Simulation summary

Formula, Space group, Method, Formation enthalpy [eV per atom]
Tl2PuI4Br2, C2/m, r²SCAN+rVV10, -1.07
MnCu2Zn, "Fm-3m, #225", r2SCAN meta-GGA, -0.08
TlNpVO6, "C2, #5", r2SCAN meta-GGA, -2.48
Rh3B2, R-3c, r2SCAN meta-GGA, -0.33
Y2Au5Ga3, "Cmc21, #36", r2SCAN meta-GGA, -0.65
Sc2Zr4Al3N3, "C2/c, #15", r2SCAN meta-GGA, -1.22
K3AgCd2Cl9, "P-3m1, #164", r²SCAN+rVV10, -1.58
ScNpO3, "Pnma, #62", r2SCAN meta-GGA, -3.67